DFT results

DFT (PBE) gives neutral Sb on the Na site (site 2 of 2) in HgNa$_{6}$Sb (P$\bar{6}$m2) (24-atom simulation cell) a DOS near E$_{F}$ (about ±0.4 eV) of 0.303 states/eV per atom. r2SCAN meta-GGA gives the (111) surface of vacancy-ordered double perovskite Rb2TeCl6 (Fm-3m) (18.3 Å film) an E$_{surf}$ of 0.08 J m⁻².